Computed values

## GaBr2I in P-1
rVV10 results
formation enthalpy: -0.98 eV atom⁻¹

## omega-Fe in P6/mmm
PBEsol results
remark: doubtful; without LO-TO splitting
highest optical phonon frequency at Γ: 352 1/cm